gaseous MoO(OH), name: hydroxooxomolybdenum by G0W0@ωB97X-D3(BJ)//ωB97X-D3(BJ) (remark: not checked against measurements) => vertical ionization energy from occupied level 7 (counted from the HOMO, degenerate levels as one) 13.2 eV, vertical ionization energy from occupied level 8 (counted from the HOMO, degenerate levels as one) 13.5 eV, vertical ionization energy from occupied level 9 (counted from the HOMO, degenerate levels as one) 17.5 eV, vertical ionization energy from occupied level 10 (counted from the HOMO, degenerate levels as one) 27.6 eV, vertical ionization energy from occupied level 11 (counted from the HOMO, degenerate levels as one) 30.6 eV
gaseous MoH2F2, name: difluorodihydridomolybdenum by G0W0@ωB97X-D3(BJ)//ωB97X-D3(BJ) (remark: not checked against measurements; a ground state's spin is unsure) => vertical ionization energy from occupied level 7 (counted from the HOMO, degenerate levels as one) 15.2 eV, vertical ionization energy from occupied level 8 (counted from the HOMO, degenerate levels as one) 15.6 eV, vertical ionization energy from occupied level 9 (counted from the HOMO, degenerate levels as one) 16.3 eV, vertical ionization energy from occupied level 10 (counted from the HOMO, degenerate levels as one) 16.6 eV, vertical ionization energy from occupied level 11 (counted from the HOMO, degenerate levels as one) 36.1 eV, vertical ionization energy from occupied level 12 (counted from the HOMO, degenerate levels as one) 36.6 eV
gaseous CHFCl2, name: dichlorofluoromethane by G0W0@ωB97X-D3(BJ)//ωB97X-D3(BJ) => vertical ionization energy from occupied level 7 (counted from the HOMO, degenerate levels as one) 19.2 eV
gaseous Si(nBu)Cl2, name: butyldichlorosilicon by G0W0@ωB97X-D3(BJ)//ωB97X-D3(BJ) (remark: not checked against measurements) => vertical ionization energy from occupied level 7 (counted from the HOMO, degenerate levels as one) 12.6 eV, vertical ionization energy from occupied level 8 (counted from the HOMO, degenerate levels as one) 12.9 eV, vertical ionization energy from occupied level 9 (counted from the HOMO, degenerate levels as one) 13.1 eV, vertical ionization energy from occupied level 10 (counted from the HOMO, degenerate levels as one) 13.5 eV, vertical ionization energy from occupied level 11 (counted from the HOMO, degenerate levels as one) 14.0 eV, vertical ionization energy from occupied level 12 (counted from the HOMO, degenerate levels as one) 14.6 eV
gaseous PdF3, name: palladium trifluoride by G0W0@ωB97X-D3(BJ)//ωB97X-D3(BJ) (remark: not checked against measurements) => vertical ionization energy from occupied level 7 (counted from the HOMO, degenerate levels as one) 15.3 eV, vertical ionization energy from occupied level 8 (counted from the HOMO, degenerate levels as one) 15.5 eV, vertical ionization energy from occupied level 9 (counted from the HOMO, degenerate levels as one) 15.7 eV, vertical ionization energy from occupied level 10 (counted from the HOMO, degenerate levels as one) 15.9 eV, vertical ionization energy from occupied level 11 (counted from the HOMO, degenerate levels as one) 16.4 eV, vertical ionization energy from occupied level 12 (counted from the HOMO, degenerate levels as one) 17.3 eV
gaseous i-C3F7I, name: heptafluoro-2-iodopropane by G0W0@ωB97X-D3(BJ)//ωB97X-D3(BJ) => vertical ionization energy from occupied level 7 (counted from the HOMO, degenerate levels as one) 17.3 eV, vertical ionization energy from occupied level 8 (counted from the HOMO, degenerate levels as one) 17.7 eV, vertical ionization energy from occupied level 9 (counted from the HOMO, degenerate levels as one) 18.1 eV, vertical ionization energy from occupied level 10 (counted from the HOMO, degenerate levels as one) 20.0 eV
gaseous IrCp(C4H6), name: (butadiene)(cyclopentadienyl)iridium by G0W0@ωB97X-D3(BJ)//ωB97X-D3(BJ) (remark: not checked against measurements) => vertical ionization energy from occupied level 7 (counted from the HOMO, degenerate levels as one) 10.6 eV, vertical ionization energy from occupied level 8 (counted from the HOMO, degenerate levels as one) 11.3 eV, vertical ionization energy from occupied level 9 (counted from the HOMO, degenerate levels as one) 12.7 eV, vertical ionization energy from occupied level 10 (counted from the HOMO, degenerate levels as one) 12.9 eV, vertical ionization energy from occupied level 11 (counted from the HOMO, degenerate levels as one) 13.4 eV, vertical ionization energy from occupied level 12 (counted from the HOMO, degenerate levels as one) 13.9 eV
gaseous Mo(MeCp)(CO)2, name: dicarbonyl(methylcyclopentadienyl)molybdenum by G0W0@ωB97X-D3(BJ)//ωB97X-D3(BJ) (remark: not checked against measurements) => vertical ionization energy from occupied level 7 (counted from the HOMO, degenerate levels as one) 13.2 eV, vertical ionization energy from occupied level 8 (counted from the HOMO, degenerate levels as one) 13.5 eV, vertical ionization energy from occupied level 9 (counted from the HOMO, degenerate levels as one) 14.0 eV, vertical ionization energy from occupied level 10 (counted from the HOMO, degenerate levels as one) 14.1 eV, vertical ionization energy from occupied level 11 (counted from the HOMO, degenerate levels as one) 14.5 eV, vertical ionization energy from occupied level 12 (counted from the HOMO, degenerate levels as one) 14.6 eV
gaseous TaCl5(OH2), name: aquapentachlorotantalum by G0W0@ωB97X-D3(BJ)//ωB97X-D3(BJ) (remark: not checked against measurements) => vertical ionization energy from occupied level 7 (counted from the HOMO, degenerate levels as one) 13.4 eV, vertical ionization energy from occupied level 8 (counted from the HOMO, degenerate levels as one) 13.4 eV, vertical ionization energy from occupied level 9 (counted from the HOMO, degenerate levels as one) 13.6 eV, vertical ionization energy from occupied level 10 (counted from the HOMO, degenerate levels as one) 14.0 eV, vertical ionization energy from occupied level 11 (counted from the HOMO, degenerate levels as one) 14.5 eV, vertical ionization energy from occupied level 12 (counted from the HOMO, degenerate levels as one) 15.5 eV
gaseous ZrCl3(dmp), name: trichloro(3-dimethylaminopropyl)zirconium by G0W0@ωB97X-D3(BJ)//ωB97X-D3(BJ) (remark: not checked against measurements) => vertical ionization energy from occupied level 7 (counted from the HOMO, degenerate levels as one) 12.3 eV, vertical ionization energy from occupied level 8 (counted from the HOMO, degenerate levels as one) 12.6 eV, vertical ionization energy from occupied level 9 (counted from the HOMO, degenerate levels as one) 12.9 eV, vertical ionization energy from occupied level 10 (counted from the HOMO, degenerate levels as one) 13.4 eV, vertical ionization energy from occupied level 11 (counted from the HOMO, degenerate levels as one) 13.8 eV, vertical ionization energy from occupied level 12 (counted from the HOMO, degenerate levels as one) 14.2 eV
gaseous Mo(OH), name: hydroxomolybdenum by G0W0@ωB97X-D3(BJ)//ωB97X-D3(BJ) (remark: not checked against measurements) => vertical ionization energy from occupied level 7 (counted from the HOMO, degenerate levels as one) 11.8 eV, vertical ionization energy from occupied level 8 (counted from the HOMO, degenerate levels as one) 15.6 eV, vertical ionization energy from occupied level 9 (counted from the HOMO, degenerate levels as one) 29.2 eV
gaseous RuHF2, name: difluorohydridoruthenium by G0W0@ωB97X-D3(BJ)//ωB97X-D3(BJ) (remark: not checked against measurements) => vertical ionization energy from occupied level 7 (counted from the HOMO, degenerate levels as one) 14.3 eV, vertical ionization energy from occupied level 8 (counted from the HOMO, degenerate levels as one) 14.4 eV, vertical ionization energy from occupied level 9 (counted from the HOMO, degenerate levels as one) 14.7 eV, vertical ionization energy from occupied level 10 (counted from the HOMO, degenerate levels as one) 14.8 eV, vertical ionization energy from occupied level 11 (counted from the HOMO, degenerate levels as one) 16.1 eV, vertical ionization energy from occupied level 12 (counted from the HOMO, degenerate levels as one) 16.5 eV